Computed values

With transition-state theory on r²SCAN on r²SCAN+rVV10 geometries, we obtain for one Kr atom in non-crystalline HfAl2O5 (remark: not checked against measurements; a learned potential made the glass; uncertain by an order of magnitude or more; a real film may be far more permeable; in some cells one of the path's saddles is unconfirmed, so the barrier may be too low, or a lower path may be missing) a log10 of the permeability in mol/(m s Pa) (dilute gas, 25 °C, median over 5 cells) of -133.4, a log10 of the permeability in mol/(m s Pa) (dilute gas, 200 °C, median over 5 cells) of -89.5 and a log10 of the permeability in mol/(m s Pa) (dilute gas, 400 °C, median over 5 cells) of -67.3.
Calculations on one H2 molecule in amorphous GeSe2 (at one cell's bottleneck, centred 2.21 Å from the nearest atom of the undisturbed glass, closest contact H to Se 2.72 Å) with transition-state theory on r²SCAN+rVV10 (remark: not checked against measurements; a learned potential made the glass; uncertain by an order of magnitude or more; a real film may be far more permeable) yield a log10 of the permeability in mol/(m s Pa) (that cell's, dilute gas, 25 °C) of -19.0, a log10 of the permeability in mol/(m s Pa) (that cell's, dilute gas, 200 °C) of -16.5 and a log10 of the permeability in mol/(m s Pa) (that cell's, dilute gas, 400 °C) of -15.2.
With transition-state theory on r²SCAN+rVV10, we obtain for one He atom in amorphous Ta3N5 (at one cell's bottleneck, in a ring of 4 Ta and 4 N atoms, centred 1.84 Å from the nearest atom of the undisturbed glass, closest contact He to N 2.04 Å) (remark: not checked against measurements; a learned potential made the glass; bonds of the glass change; uncertain by an order of magnitude or more; a real film may be far more permeable) a log10 of the permeability in mol/(m s Pa) (that cell's, dilute gas, 25 °C) of -46.7, a log10 of the permeability in mol/(m s Pa) (that cell's, dilute gas, 200 °C) of -34.5 and a log10 of the permeability in mol/(m s Pa) (that cell's, dilute gas, 400 °C) of -28.3.
With transition-state theory on r²SCAN+rVV10, we obtain for one H2 molecule in non-crystalline As2Se3 (at the limiting aperture of a single model cell, centered 1.98 Å from the closest atom of the undeformed glass, with a nearest contact of 2.56 Å from diffusant H to network Se) (remark: not checked against measurements; a learned potential made the glass; uncertain by an order of magnitude or more; a real film may be far more permeable) a log10 of the permeability in mol/(m s Pa) (that cell's, dilute gas, 25 °C) of -23.4, a log10 of the permeability in mol/(m s Pa) (that cell's, dilute gas, 200 °C) of -19.5 and a log10 of the permeability in mol/(m s Pa) (that cell's, dilute gas, 400 °C) of -17.5.
With transition-state theory on r²SCAN+rVV10, we obtain for one triplet O2 molecule in non-crystalline TiO2 (at the migration bottleneck of one glass model, centred 1.75 Å from the nearest atom before gas insertion, tightest contact 2.00 Å from guest O to host O) (remark: not checked against measurements; a learned potential made the glass; bonds of the glass change; the search can miss sites where the gas takes an electron or reacts; what the saddle joins is unconfirmed; the gas is partly an ion, which semilocal DFT favours; some of the gas's spin passes to the glass; a lower path may be missing; the top is approximate, as no saddle converged; uncertain by an order of magnitude or more; a real film may be far more permeable) a log10 of the permeability in mol/(m s Pa) (that cell's, dilute gas, 25 °C) of -75.4, a log10 of the permeability in mol/(m s Pa) (that cell's, dilute gas, 200 °C) of -53.3 and a log10 of the permeability in mol/(m s Pa) (that cell's, dilute gas, 400 °C) of -42.1.
Calculations on one He atom in non-crystalline La2Si2O7 (at one cell's bottleneck, in a ring of 3 La, 1 Si and 4 O atoms, centred 1.54 Å from the nearest atom of the undisturbed glass, closest contact He to O 2.30 Å) with transition-state theory on r²SCAN+rVV10 (remark: not checked against measurements; a learned potential made the glass; bonds of the glass change; uncertain by an order of magnitude or more; a real film may be far more permeable) yield a log10 of the permeability in mol/(m s Pa) (that cell's, dilute gas, 25 °C) of -29.0, a log10 of the permeability in mol/(m s Pa) (that cell's, dilute gas, 200 °C) of -23.2, a log10 of the permeability in mol/(m s Pa) (that cell's, dilute gas, 400 °C) of -20.3 and a log10 of the permeability in mol/(m s Pa) (that cell's, dilute gas, 900 °C) of -17.3.
Calculations on one Ne atom in non-crystalline Zr2Al2O7 with transition-state theory on r²SCAN+rVV10 (remark: not checked against measurements; a learned potential made the glass; uncertain by an order of magnitude or more; a real film may be far more permeable; in some cells counted from a lower form of the glass) yield a log10 of the permeability in mol/(m s Pa) (dilute gas, 25 °C, median over 5 cells) of -62.7, a log10 of the permeability in mol/(m s Pa) (dilute gas, 200 °C, median over 5 cells) of -44.8 and a log10 of the permeability in mol/(m s Pa) (dilute gas, 400 °C, median over 5 cells) of -35.7.
With transition-state theory on rev-vdW-DF2 on r²SCAN+rVV10 geometries, we obtain for one triplet O2 molecule in a-SiO_x with x = 1.5 (simulation cell: Si44O66) (remark: not checked against measurements; the glass is a bond-switching model; the search can miss sites where the gas takes an electron or reacts; uncertain by an order of magnitude or more; a real film may be far more permeable) a log10 of the permeability in mol/(m s Pa) (dilute gas, 25 °C, median over 5 cells) of -28.2, a log10 of the permeability in mol/(m s Pa) (dilute gas, 200 °C, median over 5 cells) of -23.4, a log10 of the permeability in mol/(m s Pa) (dilute gas, 400 °C, median over 5 cells) of -20.9 and a log10 of the permeability in mol/(m s Pa) (dilute gas, 900 °C, median over 5 cells) of -18.2.
With transition-state theory on r²SCAN+rVV10, we obtain for one H2 molecule in non-crystalline MgAl2O4 (at one cell's bottleneck, in a ring of 2 Al, 2 Mg and 4 O atoms, centred 1.86 Å from the nearest atom of the undisturbed glass, closest contact H to O 1.84 Å) (remark: not checked against measurements; a learned potential made the glass; uncertain by an order of magnitude or more; a real film may be far more permeable) a log10 of the permeability in mol/(m s Pa) (that cell's, dilute gas, 25 °C) of -41.7, a log10 of the permeability in mol/(m s Pa) (that cell's, dilute gas, 200 °C) of -31.3 and a log10 of the permeability in mol/(m s Pa) (that cell's, dilute gas, 400 °C) of -26.1.
With transition-state theory on r²SCAN+rVV10, we obtain for one N2 molecule in non-crystalline LaAlO3 (at the limiting aperture of a single model cell, centered 1.44 Å from the closest atom of the undeformed glass, with a nearest contact of 2.56 Å from diffusant N to network O) (remark: not checked against measurements; a learned potential made the glass; bonds of the glass change; what the saddle joins is unconfirmed; the barrier is only a lower bound for its path; a lower path may be missing; the top is approximate, as no saddle converged; uncertain by an order of magnitude or more; a real film may be far more permeable) a log10 of the permeability in mol/(m s Pa) (that cell's, dilute gas, 25 °C) of -63.1, a log10 of the permeability in mol/(m s Pa) (that cell's, dilute gas, 200 °C) of -45.4 and a log10 of the permeability in mol/(m s Pa) (that cell's, dilute gas, 400 °C) of -36.4.
With transition-state theory on r²SCAN+rVV10, we obtain for one H2O molecule in amorphous ZrSiO4 (remark: not checked against measurements; a learned potential made the glass; for the intact gas, which may also react with the glass; uncertain by an order of magnitude or more; a real film may be far more permeable; in some cells one of the path's saddles is unconfirmed, so the barrier may be too low, or a lower path may be missing) a log10 of the permeability in mol/(m s Pa) (dilute gas, 200 °C, median over 5 cells) of -21.9, a log10 of the permeability in mol/(m s Pa) (dilute gas, 400 °C, median over 5 cells) of -20.1 and a log10 of the permeability in mol/(m s Pa) (dilute gas, 900 °C, median over 5 cells) of -18.1.
With transition-state theory on r²SCAN+rVV10, we obtain for one Ne atom in non-crystalline Ta2O5 (at one cell's bottleneck, in a ring of 5 Ta and 5 O atoms, centred 1.79 Å from the nearest atom of the undisturbed glass, closest contact Ne to O 2.19 Å) (remark: not checked against measurements; a learned potential made the glass; uncertain by an order of magnitude or more; a real film may be far more permeable) a log10 of the permeability in mol/(m s Pa) (that cell's, dilute gas, 25 °C) of -47.2, a log10 of the permeability in mol/(m s Pa) (that cell's, dilute gas, 200 °C) of -34.9 and a log10 of the permeability in mol/(m s Pa) (that cell's, dilute gas, 400 °C) of -28.6.
With transition-state theory on r²SCAN on r²SCAN+rVV10 geometries, we obtain for one N2 molecule in borosilicate glass (BSG) with 4 B atoms per 15 Si atoms (Si30B8O72 cell) (remark: not checked against measurements; the glass is a bond-switching model; may hold only below about 10^5 Pa; uncertain by an order of magnitude or more; a real film may be far more permeable) a log10 of the permeability in mol/(m s Pa) (dilute gas, 25 °C, median over 5 cells) of -31.7.
With transition-state theory on r²SCAN+rVV10, we obtain for one triplet O2 molecule in non-crystalline ZrO2 (remark: not checked against measurements; a learned potential made the glass; the search can miss sites where the gas takes an electron or reacts; for the intact gas, which may also react with the glass; uncertain by an order of magnitude or more; a real film may be far more permeable; in some cells the gas reacts beyond the saddle, or a lower path may be missing, or the gas is partly an ion, which semilocal DFT favours, or some of the gas's spin passes to the glass, or a structure isn't fully relaxed, or the top is approximate, as no saddle converged, or one of the path's saddles is unconfirmed, so the barrier may be too low) a log10 of the permeability in mol/(m s Pa) (dilute gas, 25 °C, median over 5 cells) of -84.2, a log10 of the permeability in mol/(m s Pa) (dilute gas, 200 °C, median over 5 cells) of -59.0 and a log10 of the permeability in mol/(m s Pa) (dilute gas, 400 °C, median over 5 cells) of -46.2.
With transition-state theory on rev-vdW-DF2 on r²SCAN+rVV10 geometries, we obtain for one Cl2 molecule in amorphous SiO2 of ordinary density, built by bond switching (remark: not checked against measurements; the glass is a bond-switching model; may hold only below about 10^4 Pa; uncertain by an order of magnitude or more; a real film may be far more permeable) a log10 of the permeability in mol/(m s Pa) (dilute gas, 25 °C, median over 5 cells) of -44.2.
With transition-state theory on r²SCAN+rVV10, we obtain for one Kr atom in amorphous GeS2 (at one cell's bottleneck, centred 1.94 Å from the nearest atom of the undisturbed glass, closest contact Kr to S 3.22 Å) (remark: not checked against measurements; a learned potential made the glass; uncertain by an order of magnitude or more; a real film may be far more permeable) a log10 of the permeability in mol/(m s Pa) (that cell's, dilute gas, 25 °C) of -31.4, a log10 of the permeability in mol/(m s Pa) (that cell's, dilute gas, 200 °C) of -25.1 and a log10 of the permeability in mol/(m s Pa) (that cell's, dilute gas, 400 °C) of -21.8.